Computed values

## TlV2TeO8 in C2/m
DFT-r2SCAN results
magnetic moment per atom: 0.00 μB/atom